fluorinated monoclinic HfO2(-111), with 18.3 F per nm², surface O atom (bonded to 3 Hf; 3.2 Å below the adsorbate-free surface's top heavy atom) beside intact adsorbed AlMe2(OiPr), coverage 0.76 per nm² by HSE06 ΔSCF on r²SCAN+rVV10 geometries (remark: its lab check passed, but had no case like this; the surface is metastable, as it has a lower form; a bond of the surface opens) => BE(O 1s) relative to E_vac of the surface prior to adsorption (single-line experimental calibration) 537.75 eV, O 1s chemical shift referenced to the substrate's own O 1s line -0.20 eV